Simulation summary

According to r²SCAN on r²SCAN+rVV10 geometries, one Ar atom in SiO2 glass (at the bottleneck of one simulation cell, within a ring of 9 Si and 9 O, centered 2.57 Å from the nearest atom of the unperturbed glass, shortest contact Ar···O 2.78 Å) (remark: not checked against measurements; a learned potential made the glass) has a barrier to permeation (highest point of the easiest path through the glass, relative to the free gas) of 0.35 eV and a barrier to diffusion (highest point of the easiest path through the glass, relative to the lowest site) of 0.43 eV.